First-principles data

With one-shot HSE06 on r2SCAN+rVV10 orbitals and geometries, we obtain for an M-phase (P21/c) ZrO2 (001) film with 6 layers of metal ions and vacuum on both sides (2×1 supercell, non-passivated, 2 Y_Zr and 1 V_O in each 54 Å² cell, dopants placed in the interior (middle) layers) (remark: not checked against measurements; the doped film is only metastable; the k-mesh can miss a band edge) a surface ionization potential on the side where the vacuum level lies higher of 8.90 eV, an ionization energy of the surface with the lower vacuum level of 8.85 eV, an EA (higher-vacuum-level surface) of 3.72 eV, an electron affinity (EA) on the lower-vacuum-level side of 3.66 eV and a calculated electronic band gap (counting any surface states) of 5.19 eV.